Calculated properties

| Crystal | Space group | System | Method | Remark | Result |
|---|---|---|---|---|---|
| La2Cu4P3 | I-4m2 | - | HSE06 | - | electronic density of states near the Fermi level (within about 0.4 eV) 0.334 states/eV per atom |
| hexagonal In4Ir2Y3 | P-6 | neutral Ir antisite on the Y site (Ir_Y), 27-site supercell | r2SCAN | - | electronic density of states near the Fermi level (within about 0.4 eV) 0.495 states/eV per atom |
| ZrTi2N3 | P-3m1 | neutral Zr vacancy, 48-atom cell | r2SCAN+rVV10 | - | electronic density of states near the Fermi level (within about 0.4 eV) 0.362 states/eV per atom |
| rhombohedral Bi3Y8SbTe4 | R-3m | Br-for-Te substitution (Br_Te) (site 1 of 2), substituted fraction x = 1/8 | r2SCAN | - | electronic density of states near the Fermi level (within about 0.4 eV) 0.438 states/eV per atom |
| Z-phase CrNbN | - | neutral N antisite on the Cr site (N_Cr), 24-site supercell | r2SCAN | - | electronic density of states near the Fermi level (within about 0.4 eV) 0.425 states/eV per atom |
| rhombohedral AlFe3Y2 | R-3m | - | HSE06 | - | electronic density of states near the Fermi level (within about 0.4 eV) 0.631 states/eV per atom; spin polarization near EF -26.95 %; max. atomic spin moment ms 3.037 μB |
| tetragonal Ag4Pt | I4/m | - | PBEsol | - | electronic density of states near the Fermi level (within about 0.4 eV) 0.291 states/eV per atom |
| Ta4Nb2C3 | P31m | - | HSE06 | - | electronic density of states near the Fermi level (within about 0.4 eV) 0.199 states/eV per atom |
| orthorhombic Al3IrSc4 | Pmmm | neutral Sc antisite on the Ir site (Sc_Ir), 32-site supercell | r2SCAN | - | electronic density of states near the Fermi level (within about 0.4 eV) 0.559 states/eV per atom |
| auricupride (Cu3Au) | - | Hf-for-Cu substitution (Hf_Cu), substituted fraction x = 1/24 | HISS | - | electronic density of states near the Fermi level (within about 0.4 eV) 0.240 states/eV per atom |
| ScPdZn4 | F-43m | neutral Sc-on-Zn antisite, 24-atom cell | HSE06 | - | electronic density of states near the Fermi level (within about 0.4 eV) 0.457 states/eV per atom |
| cubic Co6Sc2B | Fm-3m | neutral vacancy on the Co sublattice (V_Co), 36-site supercell | HSE06 | - | electronic density of states near the Fermi level (within about 0.4 eV) 0.283 states/eV per atom; max. atomic spin moment ms 1.835 μB |
| hexagonal In2NiY6 | P-62m | - | HSE06 | - | electronic density of states near the Fermi level (within about 0.4 eV) 0.976 states/eV per atom |
| orthorhombic RhIr27Ti4 | Cmmm | - | r2SCAN | - | electronic density of states near the Fermi level (within about 0.4 eV) 0.708 states/eV per atom |
| trigonal Zr3Se2Te4 | P-3m1 | - | rVV10 | - | electronic density of states near the Fermi level (within about 0.4 eV) 0.325 states/eV per atom |
| rhombohedral Ga2Zn2Pt2Sc | R-3m | - | HISS | - | electronic density of states near the Fermi level (within about 0.4 eV) 0.331 states/eV per atom |
| famatinite Cu3SbS4 | I-42m | - | r2SCAN+SOC | - | electronic density of states near the Fermi level (within about 0.4 eV) 0.243 states/eV per atom |
| ZnIn5Te8 | C2 | neutral Zn interstitial, 28-atom cell | BEEF-vdW | doubtful: a reported test of magnetic order or of stability may not show what is said of it | electronic density of states near the Fermi level (within about 0.4 eV) 0.146 states/eV per atom |
| orthorhombic ZnAg14Au | Amm2 | neutral Au antisite on the Ag site (Au_Ag) (site 6 of 7), 32-site supercell | PBEsol | - | electronic density of states near the Fermi level (within about 0.4 eV) 0.256 states/eV per atom |
| monoclinic Al7Ti | P2/m | - | HISS | - | electronic density of states near the Fermi level (within about 0.4 eV) 0.354 states/eV per atom |
| monoclinic ReHf2S3Se2Te | Cm | - | LDA | - | electronic density of states near the Fermi level (within about 0.4 eV) 0.264 states/eV per atom |
| monoclinic Si6C5Ge | Pm | neutral vacancy on the C sublattice (V_C) (site 4 of 5), 24-site supercell | HSE06 | - | electronic density of states near the Fermi level (within about 0.4 eV) 0.092 states/eV per atom |
| tetragonal Al3Ga4InLa2 | P-4m2 | Zn-for-Ga substitution (Zn_Ga) (site 1 of 3), substituted fraction x = 1/12 | PBEsol | doubtful: it relaxed to a cell whose proportions differ from the given one's by over 8% | electronic density of states near the Fermi level (within about 0.4 eV) 0.452 states/eV per atom |
| cubic ZrScBa2O6 | Fm-3m | Ti-for-Zr substitution (Ti_Zr), substituted fraction x = 1/4 | PBEsol | doubtful | electronic density of states near the Fermi level (within about 0.4 eV) 0.659 states/eV per atom |